Simulation summary

Q: What does r2SCAN give for Sr2Y2O5 (space group C2/m)?
A: The density is 4.967 g/cm³, the mean distance to the nearest neighbour is 2.298 Å, the lattice constant b is 4.197 Å, the lattice constant c is 6.972 Å, the β of the conventional cell is 125.1 ° and the mean distance from Sr to its 7 nearest neighbours is 2.631 Å.

Task: estimate the r2SCAN result for Cu3AuLi16 (space group I4/m).
Answer: density 2.595 g/cm³, mean distance to the nearest neighbour 2.727 Å, lattice constant a 8.823 Å, lattice constant c 8.198 Å, mean distance from Au to its 12 nearest neighbours 2.790 Å and mean distance from Cu to its 12 nearest neighbours 2.800 Å